Calculations on outdiffusion of atomic oxygen at the silicon/titanium-terminated TiSi(210) surface (axes b < c < a, 1.0 O atoms/nm², from its most stable site 2.15 to 4.3 Å deep to that up to 2.15 Å deep) with BEEF-vdW + harmonic transition-state theory on rescaled rev-vdW-DF2 geometries and vibrations (remark: not checked against measurements) yield a log₁₀ k (T = 200 °C, k in s⁻¹) of 9.1, a log₁₀ k (T = 300 °C, k in s⁻¹) of 9.7 and a log₁₀ k (T = 400 °C, k in s⁻¹) of 10.2.
Calculations on outward diffusion of H at the Pd(111) surface (the most weakly bound atom of an adsorbed layer of 15.1 H atoms/nm² (9 per cell), with the others left on the surface, from its most stable site 2.15 to 4.3 Å deep to that up to 2.15 Å deep, no tunneling) with RPBE + harmonic transition-state theory on rescaled rev-vdW-DF2 geometries and vibrations (remark: not checked against measurements) yield a log₁₀ k (T = 200 °C, k in s⁻¹) of 9.9, a log₁₀ k (T = 300 °C, k in s⁻¹) of 10.3 and a log₁₀ k (T = 400 °C, k in s⁻¹) of 10.5.
With transition-state theory on r2SCAN+rVV10, we obtain for the reaction Si-F + H2S → Si-SH + HF of one molecule with one Si-F bond in fluorosilicate glass (SiOF) with 7 atomic percent fluorine (model composition Si$_{36}$F$_8$O$_{68}$) (single 1.58 Å bond chosen as typical, d(Si–F) = 1.58 Å and d(Si–O) = 1.61, 1.61, 1.61 Å at the attacked Si, leaving F coordinated to 1 Si) (remark: not checked against measurements; the glass is a bond-switching model; may be several orders of magnitude too high; no tunnelling or back reaction) a base-10 logarithm of the unimolecular rate constant in s⁻¹ for reaction of the pre-reactive complex at 25 °C of -3.1 and a decadic logarithm of the rate in s⁻¹, normalised per bond, with the dissolved molecules in equilibrium with 1 bar of gas at 25 °C of -25.2.
Calculations on the reaction Si-O + H2 → Si-H + H-O of one molecule with one Si-O bond in x = 1.75 composition of a-SiOₓ modeled by Si$_{40}$O$_{70}$ (site selected as typical, Si–O distance 1.61 Å, first shell of 4 O for the attacked Si and 2 Si for the leaving O, Si–O–Si = 123°) with transition-state theory on r2SCAN+rVV10 (remark: not checked against measurements; the glass is a bond-switching model; may be several orders of magnitude too high; the highest of 2 saddles; no tunnelling or back reaction) yield a base-10 logarithm of the unimolecular rate constant in s⁻¹ for reaction of the pre-reactive complex at 25 °C of -38.5 and a decadic logarithm of the rate in s⁻¹, normalised per bond, with the dissolved molecules in equilibrium with 1 bar of gas at 25 °C of -41.0.
With r2SCAN+rVV10 + harmonic transition-state theory on rescaled rev-vdW-DF2 geometries and vibrations, we obtain for inward diffusion of O at the Si-terminated IrSi(011) surface (axes b < a < c, the most weakly bound atom of an adsorbed layer of 10.2 O atoms/nm² (8 per cell), with the others left on the surface, from its most stable site on the surface to that up to 2.15 Å deep) (remark: not checked against measurements; the layer reconstructs the surface, and other reconstructions may be lower; a whole plane shifted sideways, so it may depend on the slab's size; the highest saddle may be that of a move along the surface; the saddle leads to a state with a displaced host atom) a log₁₀ k (T = 200 °C, k in s⁻¹) of -19.0, a log₁₀ k (T = 300 °C, k in s⁻¹) of -13.4 and a log₁₀ k (T = 400 °C, k in s⁻¹) of -9.5.
Calculations on outdiffusion of atomic oxygen at the cobalt/silicon-terminated CoSi$_2$(110) surface (oxygen overlayer of 4.9 atoms/nm² (4 per cell), most loosely bound atom migrating from its most stable interstitial site in the top 2.15 Å to its most stable adsorption site, others left adsorbed) with rev-vdW-DF2 + harmonic transition-state theory (remark: not checked against measurements; a whole plane shifted sideways, so it may depend on the slab's size) yield a log₁₀ k (T = 200 °C, k in s⁻¹) of 7.1, a log₁₀ k (T = 300 °C, k in s⁻¹) of 8.1 and a log₁₀ k (T = 400 °C, k in s⁻¹) of 8.9.
Calculations on inward migration of H at the mixed Si/Ti-terminated (131) surface of C54-TiSi$_2$ (axes a < b < c, the most weakly bound atom of an adsorbed layer of 9.5 H atoms/nm² (7 per cell), with the others left on the surface, from its most stable site on the surface to that up to 2.15 Å deep, no tunneling) with RPBE + harmonic transition-state theory on rescaled rev-vdW-DF2 geometries and vibrations (remark: not checked against measurements) yield a log₁₀ k (T = 200 °C, k in s⁻¹) of 3.3, a log₁₀ k (T = 300 °C, k in s⁻¹) of 5.0 and a log₁₀ k (T = 400 °C, k in s⁻¹) of 6.3.
With BEEF-vdW + harmonic transition-state theory on rescaled rev-vdW-DF2 geometries and vibrations, we obtain for inward C diffusion at Al-terminated θ-CuAl$_2$(001) (1.4 × 10¹⁴ C atoms/cm², migration from the most favorable site no deeper than 2.15 Å to the most favorable one 2.15–5 Å deep) (remark: not checked against measurements) a log₁₀ k (T = 200 °C, k in s⁻¹) of 8.4, a log₁₀ k (T = 300 °C, k in s⁻¹) of 9.2 and a log₁₀ k (T = 400 °C, k in s⁻¹) of 9.8.